Crystal	Symmetry	Functional	Frequency of the lowest Γ-point optical mode (negative values denote imaginary frequencies) [cm^-1]
La6IrSn2	P-62m	GGA-PBEsol	31.24
TaW5Mo6	Immm	GGA-PBEsol	118.2
PdNi4	C2/m	MEAM (force field)	139.7
ordered Hf0.6Zr0.4C	I4/mmm	SevenNet-0 (machine-learned potential)	78.50
BaPdSbO6	P312	r²SCAN	89.79
Au5Sn2Sb2	C2/m	r²SCAN	18.75
Pt2AgZn2	P4/mbm	GGA-PBEsol	19.49
CrIr2	Cmcm	PET-OMat-S (machine-learned potential)	96.81
La3Au2As4	C2/m	GGA-PBEsol	38.92
Sc2GeTe	R3m	GGA-PBEsol	115.5
Ru2AlP	Cmcm	GGA-PBEsol	90.21
VMo2	P21/m	GGA-PBEsol	144.2